## Cl1 Rh1 S1 in P6_3mc, #186
HSE results
hole Fermi surface complexity factor (HSE06): 2.6
smallest eigenvalue of the HSE06 hole effective mass tensor: 2.33 m0
maximum effective mass of holes over all directions with the HSE06 hybrid functional: 3.36 m0
smallest HSE06-calculated vertical energy distance from the hole band to the next band near the VB edge: 0.03 eV
assured hole Fermi surface complexity factor (HSE06): 2.6
assured DOS mass md* for holes from HSE06: 4.86 m0

## Ca1 In2 Se4 in Cccm, #66
HSE results
hole Fermi surface complexity factor (HSE06): 2.0
smallest eigenvalue of the HSE06 hole effective mass tensor: 0.43 m0
maximum effective mass of holes over all directions with the HSE06 hybrid functional: 1.02 m0
smallest HSE06-calculated vertical energy distance from the hole band to the next band near the VB edge: 0.00 eV
assured hole Fermi surface complexity factor (HSE06): 1.9
assured DOS mass md* for holes from HSE06: 1.05 m0

## As1 N4 Y3 in R3m, #160
HSE results
hole Fermi surface complexity factor (HSE06): 1.0
smallest eigenvalue of the HSE06 hole effective mass tensor: 0.36 m0
maximum effective mass of holes over all directions with the HSE06 hybrid functional: 0.86 m0
smallest HSE06-calculated vertical energy distance from the hole band to the next band near the VB edge: 2.71 eV
assured hole Fermi surface complexity factor (HSE06): 1.0
assured DOS mass md* for holes from HSE06: 0.59 m0

## γ-germanium monotelluride in Pnma, #62
HSE results
hole Fermi surface complexity factor (HSE06): 3.6
smallest eigenvalue of the HSE06 hole effective mass tensor: 0.05 m0
maximum effective mass of holes over all directions with the HSE06 hybrid functional: 0.19 m0
smallest HSE06-calculated vertical energy distance from the hole band to the next band near the VB edge: 0.05 eV
assured hole Fermi surface complexity factor (HSE06): 3.6
assured DOS mass md* for holes from HSE06: 0.21 m0